PuIn2 [P6/mmm, #191] by DFT (PBEsol) (remark: not the ground state) => calculated density 10.86 g/cm3, mean nearest-neighbour distance 3.035 Å, lattice parameter a 5.116 Å, avg. NN distance at the In site (3 neighbors) 2.954 Å
MgSc2CSn [P4/mmm, #123] by BLYP => ΔH_f -0.65 eV/atom
Mg3Cu2Zn2P4 [P-3m1, #164] by HSE06 hybrid DFT (remark: doubtful: it includes the strain energy of another functional's geometry) => ΔH_f -0.45 eV/atom
Eu2H3Cl [P-3m1], +1.6% biaxial strain in the (0001) plane by r2SCAN meta-GGA => calculated E_g 0.29 eV
InAl3N2As2 [Cmm2, #35] by OFR2 (remark: doubtful: it relaxed to a cell whose proportions differ from the given one's by over 8%) => volume per atom 16.8 Å3/atom
C7H3IN4 [P21, #4], at p = 3 GPa by HSE06+D3(BJ) => conduction-band effective mass 3.20 m_0
AgCu7 [Fm-3m] by MACE-MPA-0 (machine-learned potential) => lowest optical phonon frequency at Γ (imaginary shown as negative) 83.41 cm^-1
Y2PdAg [Fm-3m, #225] by r2SCAN meta-GGA => bulk modulus B_0 84 GPa
YFeGa [P4/nmm], -2% biaxial strain in the (110) plane by PBEsol+DMFT => calculated E_g 0.00 eV
Al3NiRh [P3m1, #156] by DFT (PBEsol) => volume per atom 14.4 Å3/atom
Ca4MgSe5 [R-3m, #166] by MACE-MPA-0 (machine-learned potential) => lowest optical phonon frequency at Γ (imaginary shown as negative) 54.86 cm^-1
HfZr2N [Immm] by DFT-LDA => density of electronic states g(E) within roughly 0.2 eV on either side of the Fermi level 0.591 states/eV per atom, mean Fermi speed 3.634 10⁵ m/s